Task: estimate the PBE+D3(BJ) result for HfZrTiSe6 (P3m1) (remark: doubtful).
Answer: electronic DOS in a window of about ±0.4 eV centered on the Fermi energy 0.216 states/eV per atom

Task: estimate the GGA-PBEsol result for the Sc2InAlN4 (11-20) surface (R-3m) (6.3 Å film).
Answer: ionization energy 4.20 eV